DFT results

| Formula | Symmetry | Theory | Estimated energy of Eu²⁺'s lowest 4f-5d absorption [eV] |
|---|---|---|---|
| KNaSiO3 | P21 | r2SCAN+U ΔSCF, scaled to measurement | 2.85 |